Compound	Symmetry	Functional	Atomic volume [Å³ per atom]
CdYPd5AsP	P4mm, tetragonal	MACE-MPA-0 (machine-learned potential)	17.0
LiNbFeSn	F-43m	HSE	14.0